Simulation summary

According to DFT (r2SCAN), CsHg(NO3)Cl2 (P6_3/mmc, No. 194) has an ab-plane effective electron mass of 1.3 m₀ and a m_e* along c of 1.0 m₀. At the DFT (r2SCAN) level, NaErW2O8 (I-4) shows an ab-plane effective electron mass of 1.7 m₀. According to DFT (r2SCAN), GdRuO3 (Pnma, No. 62) has an electron m* (∥ a) of 2.7 m₀, a m_e* along c of 3.1 m₀ and an electron m* (∥ b) of 3.4 m₀. At the r²SCAN+rVV10 level, C8H11BO4 (P-1, No. 2) shows an electron effective mass at 16° from [111] of 1.9 m₀, an electron effective mass at 3° from [10−1] of 4.0 m₀ and an electron effective mass at 17° from the b axis of 14 m₀. At the DFT (r2SCAN) level, Li2PrNpO2Se2 (P4mm, No. 99) shows an ab-plane effective electron mass of 0.39 m₀ and a m_e* along c of 0.99 m₀. According to r²SCAN+U+rVV10, Ca2MnI6 (R-3, No. 148) has an ab-plane effective electron mass of 1.1 m₀. According to DFT (r2SCAN), Rb3HSe2O8 (C2/c) has an electron m* (∥ b) of 0.57 m₀, an electron mass 20° off the c-axis of 0.59 m₀ and an electron effective mass at 5° from [101] of 0.60 m₀. At the r²SCAN+rVV10 level, C12H12O2 (P21/c) shows an electron m* (∥ b) of 1.2 m₀, an electron mass 2° off the c-axis of 1.4 m₀ and an electron effective mass m* along a direction tilted 2° from the reciprocal axis a* of 18 m₀. According to r²SCAN+U, Cs2CoSiO4 (Cmc21) has an electron m* (∥ b) of 2.7 m₀, a m_e* along c of 3.6 m₀ and an electron m* (∥ a) of 5.8 m₀. According to r²SCAN+rVV10, KCeHg2Br8 (P-1) has an electron mass 6° off the c-axis of 0.46 m₀, an electron effective mass in a direction tilted 5 degrees from the a axis of 0.75 m₀ and a m_e* at 2° from the (010) plane normal of 0.90 m₀. At the DFT (r2SCAN) level, Ag2HfF8 (P-3m1) shows an ab-plane effective electron mass of 14 m₀ and a m_e* along c of 0.38 m₀. According to r²SCAN+rVV10, Sr2PbTe3 (Immm) has an electron m* (∥ b) of 0.066 m₀, an electron m* (∥ a) of 1.5 m₀ and a m_e* along c of 8.1 m₀.